crystal; system; method; remark; result
non-crystalline Al₃O₃N; reaction Al-O + H2O → Al-OH + H-O of one molecule with one Al-O bond, at one 1.84 Å bond picked as typical, with the attacked Al bonded to 3 O and 1 N, and the leaving O to 3 Al at angles of 112° and 141° to the bond, in the product; r²SCAN+rVV10; "a learned potential made the glass; other bonds change too; the molecule falls apart with no barrier"; "net atomic charge on the attacked Al (Bader) 2.47 e; net Bader charge on the departing O -1.56 e; net Bader charge on the reacting molecule's O -1.53 e; Bader charge on the transferred H atom 0.67 e"
non-crystalline Zr₂Al₂O₇; reaction Al-O + NH3 → Al-NH2 + H-O of one molecule with one Al-O bond, at one 1.78 Å bond picked as typical, with the attacked Al bonded to 5 O, and the leaving O to 2 Al and 1 Zr at angles of 95° and 136° to the bond, in the product; r²SCAN+rVV10; "a learned potential made the glass; other bonds change too; the attacked bond doesn't fully break"; "net atomic charge on the attacked Al (Bader) 2.46 e; net Bader charge on the departing O -1.54 e; net Bader charge on the reacting molecule's N -1.64 e; Bader charge on the transferred H atom 0.64 e"
non-crystalline Al₂SiO₅; reaction Al-O + H2O → Al-OH + H-O of one molecule with one Al-O bond, at one 1.7 Å bond picked for a low transition state and for a low product, with the attacked Al bonded to 4 O, and the leaving O to 2 Al at an angle of 126° to the bond, in the product; r²SCAN+rVV10; "a learned potential made the glass; other bonds change too; the attacked bond doesn't fully break"; "net atomic charge on the attacked Al (Bader) 2.52 e; net Bader charge on the departing O -1.51 e; net Bader charge on the reacting molecule's O -1.48 e; Bader charge on the transferred H atom 0.66 e"
non-crystalline Al₂O₃; reaction Al-O + H2S → Al-SH + H-O of one molecule with one Al-O bond, final state of the reaction at one typical site: 1.75 Å bond, attacked Al with 4 O neighbors, leaving O with 3 Al neighbors, angles to the bond 123° and 132°; r²SCAN+rVV10; "a learned potential made the glass; other bonds change too; the attacked bond doesn't fully break"; "net atomic charge on the attacked Al (Bader) 2.48 e; net Bader charge on the departing O -1.50 e; net Bader charge on the reacting molecule's S -0.73 e; Bader charge on the transferred H atom 0.62 e"